Simulation summary

| Formula | System | Functional | Remark | Minimum energy thermochemically required for the reaction at 0 K [eV] |
|---|---|---|---|---|
| ionizing collision of an electron with a free MoCl(NH2) molecule producing Mo(NH2) + Cl⁺ + 2e | - | CCSD(T)//ωB97X-D3(BJ) | not checked against measurements; a structure keeps a stray imaginary mode | 17.37 |
| electron-attachment-induced cleavage of vapor-phase SiClI3 into neutral SiI3 and the atomic chlorine anion | - | PBE0-D3(BJ)//ωB97X-D3(BJ) | not checked against measurements | 0.66 |
| gas-phase dissociative electron attachment e⁻ + GaH(OEt) → GaH + OEt⁻ | - | ωB97M-V//ωB97X-D3(BJ) | not checked against measurements | 0.64 |
| the gas-phase dissociative ionization e⁻ + CF3CH=CF2 → CF3CCF2 + H⁺ + 2 e⁻ | parent molecule: 1,1,3,3,3-pentafluoropropene | B2GP-PLYP-D3(BJ)//ωB97X-D3(BJ) | this method's mean absolute error is over its lab check's limit | 18.59 |
| the gas-phase dissociative electron attachment e⁻ + InClBr2 → InClBr⁻ + Br | - | CCSD(T)//ωB97X-D3(BJ) | not checked against measurements | -0.20 |
| the gas-phase dissociative ionization e⁻ + CuCl(vtms) → Cu(vtms) + Cl⁺ + 2 e⁻ | vtms: vinyltrimethylsilane | ωB97M-V//ωB97X-D3(BJ) | not checked against measurements | 18.15 |
| gas-phase CO⁺ formation via e⁻ + RuCl2(CO)4 → RuCl2(CO)3 + CO⁺ + 2e⁻ | - | r2SCAN-D4//ωB97X-D3(BJ) | not checked against measurements | 15.01 |
| gas-phase ion-pair formation e⁻ + GaH2Me → GaH2⁺ + CH3⁻ + e⁻ | - | CCSD(T)//ωB97X-D3(BJ) | not checked against measurements | 10.18 |
| CH3CHF⁻ + H dissociation channel of electron attachment to an isolated C2H5F molecule | parent molecule: fluoroethane | B2GP-PLYP-D3(BJ)//ωB97X-D3(BJ) | not checked against measurements | 4.14 |
| gas-phase dissociative electron attachment e⁻ + ZnEt(SH) → ZnEt⁻ + SH | - | ωB97M-V//ωB97X-D3(BJ) | not checked against measurements | 2.89 |
| the gas-phase dissociative electron attachment e⁻ + Pd(OH)2 → Pd(OH) + OH⁻ | - | ωB97M-V//ωB97X-D3(BJ) | not checked against measurements | 0.62 |
| ionizing collision of an electron with a free BHI2 molecule producing BI2 + H⁺ + 2e | - | CCSD(T)//ωB97X-D3(BJ) | not checked against measurements | 17.88 |
| the gas-phase dissociative electron attachment e⁻ + SnH2Et → SnH2⁻ + C2H5 | - | CCSD(T)//ωB97X-D3(BJ) | not checked against measurements | 0.38 |
| GaO⁻ + H dissociation channel of electron attachment to an isolated Ga(O)H molecule | - | r2SCAN-D4//ωB97X-D3(BJ) | not checked against measurements | 0.50 |
| WO⁻ + O dissociation channel of electron attachment to an isolated WO2 molecule | - | CCSD(T)//ωB97X-D3(BJ) | not checked against measurements; some of this molecule's thresholds have a large triples correction | 5.78 |
| CClBrI⁻ + Br dissociation channel of electron attachment to an isolated CClBr2I molecule | - | CCSD(T)//ωB97X-D3(BJ) | not checked against measurements | -0.10 |
| the gas-phase dissociative electron attachment e⁻ + Ge(NH2) → Ge + NH2⁻ | - | r2SCAN-D4//ωB97X-D3(BJ) | not checked against measurements; an atom's spin-orbit lowering may be too small | 3.08 |
| the gas-phase dissociative ionization e⁻ + Mg(iPr)Cl → Mg(iPr)⁺ + Cl + 2 e⁻ | - | CCSD(T)//ωB97X-D3(BJ) | not checked against measurements | 11.12 |
| the gas-phase dissociative ionization e⁻ + BCl2(acac) → BCl(acac)⁺ + Cl + 2 e⁻ | acac: acetylacetonato | PBE0-D3(BJ)//ωB97X-D3(BJ) | not checked against measurements | 9.47 |
| the gas-phase ion-pair formation e⁻ + AlCl2(OEt) → AlCl2⁻ + OEt⁺ (rearranged) + e⁻ | - | PBE0-D3(BJ)//ωB97X-D3(BJ) | not checked against measurements | 8.70 |
| the gas-phase dissociative ionization e⁻ + Ir(SiH3) → Ir + SiH3⁺ + 2 e⁻ | - | r2SCAN-D4//ωB97X-D3(BJ) | not checked against measurements | 11.48 |
| the gas-phase dissociative electron attachment e⁻ + allyl → C2H3⁻ + CH2 | parent molecule: allyl radical | PBE0-D3(BJ)//ωB97X-D3(BJ) | not checked against measurements | 4.81 |
| the gas-phase dissociative ionization e⁻ + GeMe2Br → GeMe2 + Br⁺ + 2 e⁻ | - | r2SCAN-D4//ωB97X-D3(BJ) | not checked against measurements; a structure keeps a stray imaginary mode | 14.63 |
| dissociative ionization of gas-phase HfCl2(OH) by electron impact to give HfCl(OH)⁺ + Cl + 2e⁻ | - | PBE0-D3(BJ)//ωB97X-D3(BJ) | not checked against measurements | 12.15 |